First-principles data

r2SCAN meta-GGA run on La3SbO3 [Pnma, No. 62] finished: modulus of rigidity = 35 GPa, elastic modulus (E) = 93 GPa
r2SCAN meta-GGA run on MgCd3 [Pm-3m], (110) surface finished: workfunction = 3.99 eV
HSE06, on the structure from r2SCAN run on calcium titanate [R-3, No. 148] finished: high-frequency dielectric constant (HSE06) = 4.06; vs lab value: CaTiO3 (Pnma): electronic permittivity = 6 (square of refractive index)
G0W0 with spin-orbit coupling run on Pb2GeTa4O13 [P1, No. 1] finished: computed energy band gap = 3.98 eV